First-principles data

orthorhombic NiTaW (space group Ima2, no. 46) by DFT (PBEsol) => heat of formation -0.11 eV atom⁻¹
monoclinic GaN4Sc2Y (space group Pm, no. 6) by RPA@r2SCAN => heat of formation -1.42 eV atom⁻¹